DFT results

CrHfIr2 (P4/mmm, #123) was studied in r2SCAN meta-GGA, where its 5d orbital population per Hf atom (occupied states) equals 3.0, its occupied Hf 5d band center relative to the Fermi level equals -3.37 eV, its 3d orbital population per Cr atom (occupied states) equals 4.8, its occupied Cr 3d band center relative to the Fermi level equals -2.15 eV, its 5d orbital population per Ir atom (occupied states) equals 8.0 and its occupied Ir 5d band center relative to the Fermi level equals -3.06 eV.